Formula & Case & Functional & Remark & Result \\
\hline
CH3CO* → CH3* + CO* on Ir(111) & - & optB88-vdW//rev-vdW-DF2 & not checked against measurements & reaction energy at infinite separation of the adsorbed species -0.51 eV \\
amorphous indium gallium zinc oxide with an atomic ratio of In:Ga:Zn = 2:1:3 & O atom (bonded to 1 In and 3 Zn; 3.55 Å from the defect) at interstitial H (charge -1; as a hydroxyl; nearest metals Ga at 2.4 Å, Zn at 2.5 Å, Zn at 2.5 Å, In at 2.5 Å and Zn at 2.6 Å) & LAK on r2SCAN geometries & such values missed their lab check; a learned potential made the glass; it may ionize in a larger cell; metals trap two of the electrons, and in HSE06 such forms are almost never as stable as charge +1; includes a lasting rearrangement of the glass & ¹⁷O quadrupole coupling C_Q (eQV_zz/h) -2.42 MHz \\
a-InGaZnO4 & O atom (bonded to 1 In and 3 Ga; 2.30 Å from the defect) at an O vacancy holding one H (charge -1; as H on metal; the missing O was bonded to 2 Ga and 1 Zn; nearest metals Ga at 1.9 Å, Zn at 2.1 Å, Ga at 2.7 Å, Ga at 3.1 Å and Zn at 3.4 Å) & DFT (r2SCAN) & such values missed their lab check; a learned potential made the glass; it may ionize in a larger cell; metals trap two of the electrons, and in HSE06 such forms are almost never as stable as charge +1 & ¹⁷O quadrupole coupling C_Q (eQV_zz/h) -2.61 MHz; EFG asymmetry parameter η 0.44 \\
a-HfO2/a-InGaZnO4 stack & O vacancy with added H (charge +3; 0.2 Å into the amorphous InGaZnO4 from the interface; nearest its centre are H at 0.0 Å, O at 1.0 Å and O at 1.7 Å) in a stack & PBEsol on HSE06 geometries & atoms' shifts narrowly missed their lab check; one small model of the interface; includes a wider rearrangement of the stack; atoms move off their sites; the passivant doesn't stay bonded at the defect & initial-state contribution to the defect-induced O 1s binding-energy shift ΔE_B of an individual atom 2.5 Å from the defect center (algebraically largest of 3 distinct shifts at that distance) 0.49 eV; initial-state Zn 2p binding energy shift due to the defect, for a single atom 2.7 Å from the defect centre 0.23 eV; initial-state Hf 4f binding energy shift due to the defect, for a single atom 2.9 Å from the defect centre 0.08 eV; initial-state Hf 4f binding energy shift due to the defect, for a single atom 3.0 Å from the defect centre 0.35 eV; initial-state O 1s binding energy shift due to the defect, for a single atom 3.0 Å from the defect centre 0.63 eV; initial-state Ga 2p binding energy shift due to the defect, for a single atom 3.4 Å from the defect centre 0.21 eV \\